Crystal  Space group  System  Theory  Remark  ΔHf [eV per atom]  measured
NbVFe  No. 123  1/1 superlattice  SevenNet-0 (machine-learned potential)  -  -0.08  -
Rh2PtTi2Al2  R3m  1 + 1 superlattice  HSE06  -  -1.12  -
VZnAlGa  I-4m2  1 + 1 superlattice  MS2  doubtful: it includes the strain energy of another functional's geometry  -0.19  -
vanadium disilicide  No. 139  -  rMS-RPBEl  -  -0.40  VSi2 (P6222): formation enthalpy = -30 kcal/mol (298 K)
SrRhO  No. 131  -  TM  doubtful: it includes the strain energy of another functional's geometry  -1.20  -
RuGe  No. 221  -  LDA  -  -0.29  -
Cs2Cu2SSe  No. 38  -  PET-MAD-S 1.6 (machine-learned potential)  -  -0.89  -
HfTiInGa  No. 99  -  LDA  doubtful: it includes the strain energy of another functional's geometry  -0.37  -